First-principles data

Within SevenNet-l3i5 (machine-learned potential), Li2SiO3 (space group Cc, monoclinic) is found to have a lowest optical phonon frequency at Γ (imaginary shown as negative) of 180.1 cm-1.
Within rSCAN, Ir2ZnGe (space group Fm-3m) (on the lattice of Ni2ZnGe) is found to have a DOS within ~0.2 eV of E_F of 0.344 states/eV per atom and a mean Fermi velocity ⟨v_F⟩ of 4.391 10⁵ m/s.
Nb2MoZn (space group P4/mmm, tetragonal) (uniaxial strain ε = -2.25% along [110]) was studied in rSCAN (remark: doubtful), where its mean Fermi velocity ⟨v_F⟩ equals 4.320 10⁵ m/s.
Zr4CdGa (space group I422, tetragonal) (uniaxial strain ε = +2% along [110]) was studied in HSEsol+SOC, where its calculated bandgap equals 0.00 eV.
Within hybrid DFT (HSE06), ZnGaAlSeTe3 (space group P1, triclinic) (in the unit cell of ZnInAlSeTe3) is found to have an avg. NN distance r_NN of 2.551 Å and a mean Ga-site bond distance (CN = 4) of 2.615 Å.
ordered Mg0.4Cd0.6Te (space group R3m, rhombohedral) (biaxial ε_∥ = -2%, (10-10) plane) was studied in DFT-PBEsol, where its lowest optical phonon frequency at Γ (imaginary shown as negative) equals 18.81 cm-1.
Within AM05, InSnSb2 (space group R-3m, rhombohedral) is found to have a mean Fermi velocity ⟨v_F⟩ of 9.755 10⁵ m/s.
Within DFT-PBEsol, MgCdZn2O4 (space group R3m, rhombohedral) is found to have a m_e* of 0.15 m_0.
double perovskite Sr2AlNbO6 was studied in hybrid DFT (HSE06), where its calculated bandgap equals 4.61 eV.
Within EAM (force field), TiAuAl (space group Immm, orthorhombic) (remark: without LO-TO splitting) is found to have a highest optical phonon frequency at Γ of 283 cm-1.
Within Stillinger-Weber (force field), ordered Hg0.5Zn0.5Se (space group R3m, rhombohedral) is found to have a cell volume per atom of 25.3 Å³/atom.
Within DFT (LDA), InAl3O6 (space group Cm) is found to have a cell volume per atom of 10.3 Å³/atom.
Within r2SCAN+D3(BJ)-ATM, Sc2ZnGeO6 (space group R3, rhombohedral) ([11-20]–[1-100] shear strain: +1.8%) is found to have an average electronic part of the relative permittivity of 4.279 and a static refractive index n(0) averaged over directions of 2.069.
Within HSE12s, Na4Cu2PSb (space group Amm2, orthorhombic) is found to have a m_e* of 0.30 m_0.
Zr3ZnGa3Ge2 (space group P-62m) was studied in MACE-MPA-0 (machine-learned potential) (remark: without LO-TO splitting), where its highest optical phonon frequency at Γ equals 228 cm-1.
Within MACE-MPA-0 (machine-learned potential), BaLaMg2 (space group P4/mmm, tetragonal) (remark: without LO-TO splitting) is found to have a highest optical phonon frequency at Γ of 183 cm-1.
Within rVV10, As2Se3 (space group P-3m1, trigonal) (biaxial ε_∥ = +0.8%, (0001) plane) is found to have an energy difference ΔE with respect to the unstrained lattice of 1.048 meV atom⁻¹ and an average in-plane stress (tensile positive) of 0.843 GPa.
Within DFT-PBEsol, LaCo2Ge2 (space group I4/mmm, tetragonal) (remark: doubtful: it relaxed to a cell whose proportions differ from the given one's by over 8%) is found to have a DOS within ~0.4 eV of E_F of 0.865 states/eV per atom.
Within MACE-MPA-0 (machine-learned potential), CaLaZnIn (space group F-43m, cubic) (remark: without LO-TO splitting) is found to have a highest optical phonon frequency at Γ of 157 cm-1.
Within hybrid DFT (HSE06), Ti4GaSn (space group C2/m, monoclinic) is found to have a DOS within ~0.2 eV of E_F of 0.400 states/eV per atom.
Cu2GeTe3 (space group Imm2, orthorhombic) (uniaxial strain ε = -2.25% along [001]) was studied in PET-OMat-S (machine-learned potential), where its cell volume per atom equals 27.4 Å³/atom.
Cu3Au-type NbIr3 was studied in DFT (r2SCAN), where its formation energy from the elements equals -0.69 eV/atom.
Cu2GeS2Se (space group Imm2, orthorhombic) was studied in DFT-PBEsol (remark: without LO-TO splitting), where its highest optical phonon frequency at Γ equals 376 cm-1.
Within HSE06+D3(BJ), MgAl2S4 (space group R-3m) (remark: without LO-TO splitting) is found to have a highest optical phonon frequency at Γ of 614 cm-1.